Calculated properties

DFT-r2SCAN run on BaSrCo₂Ga₂Sn₄ in Amm2, lattice parameters set to BaSrPt₂Ga₂Sn₄ values finished: lowest optical phonon frequency at Γ (imaginary shown as negative) = 34.48 cm⁻¹
DFT-r2SCAN run on V₂Pd₈NiRu in C2/m, uniaxial [010] strain of +1.6% finished: largest Pd–ligand distance in the first coordination shell = 2.815 angstrom, mean lateral strain ε_lat = -0.542 %
DSH run on scheelite-type BaWO4 in I41/a finished: calculated bandgap = 8.12 eV
PBEsol+DMFT run on ZrNbSi in Ima2 finished: largest lasting magnetic moment of any d shell in the paramagnetic regime = 0.112 μ_B, maximum equal-time d-shell moment = 1.749 μ_B, QP mass enhancement = 1.064
PET-OMat-S (machine-learned potential) run on NbTiSi in I4/mmm finished: volume per atom = 15.9 Å³/atom
PET-OMAD-S (machine-learned potential) run on Al₄NAs₃ in Amm2, +3% biaxial strain parallel to (010) finished: strain energy = 15.80 meV per atom, avg. in-plane stress (+ = tension) = 4.235 GPa
DFT-PBEsol run on CdHfSb in P4/nmm finished: bulk elastic modulus = 84 GPa
DFT-PBEsol run on CaMgAgLa in F4̄3m finished: unit cell dimension a = 7.587 angstrom, theoretical density = 4.732 g/cc, avg. NN distance rNN = 3.285 angstrom